First-principles data

## first transition state of In-P bond breaking in the aqueous etching of InP by HF (modeled with the In(OH)2(H2O)-PH2 cluster), 4 further explicit waters, etchant at 1 mol/L, a path on which the metal first binds the new group; at this point: H transfer
B3LYP-D4/C-PCM results
indium–phosphorus separation along the bond to the leaving group: 2.538 Å
magnitude of the unstable-mode frequency: 827 cm^-1